Calculated properties

MoReS$_4$ (molybdenum rhenium sulfide) (space group Cm, no. 8), freestanding sheet, layer count 1 by PBE+D3(BJ) → electron work function 4.48 eV
Co3NiSi4 (space group R3), Mn substituting for Ni, 1 in 4 by PBE → substitution energy -0.18 eV